Simulation summary

[PET-OMat-S (machine-learned potential)] Co2P (cobalt phosphide) (Fm-3m): formation energy per atom = -0.59 eV atom⁻¹ [measured: Co2P (Pnma): formation enthalpy = -44.8 kcal/mol (298 K)]
[PBE+D3(BJ)] InAlAsSb (Ima2), Ima2 order (remark: doubtful: it includes the strain energy of another functional's geometry): formation energy per atom = -0.15 eV atom⁻¹
[PBE+D3(BJ)] alpha-SnO: lowest optical phonon frequency at Γ (imaginary shown as negative) = 110.2 cm^-1
[PET-MAD-S 1.6 (machine-learned potential)] Si4Ge3Sn (Pm), ε_biax = +0.75% in the (100) plane: mean atomic volume = 23.0 Å^3/atom
[PBE] Fe-Cu-In-Al compound Fe2Cu2InAl (P-6m2), pressurized to 10 GPa: mean atomic volume = 13.0 Å^3/atom
[PBEsol] Pb2ZrTiO6 (lead zirconium titanium oxide) (Amm2), ε_biax = +1.5% in the (001) plane: mean atomic volume = 13.6 Å^3/atom
[PBE] MoTe2 (molybdenum telluride), sheet: mean NN distance = 2.736 angstrom, thickness t measured between outermost atomic centres = 3.619 angstrom, unit cell dimension a = 3.554 angstrom, ⟨d_NN⟩ (Mo site, 6-fold coordination) = 2.736 angstrom
[PBEsol] GaInO3 (gallium indium oxide) (R3c), in the unit cell of ScInO3: lowest optical phonon frequency at Γ (imaginary shown as negative) = 105.0 cm^-1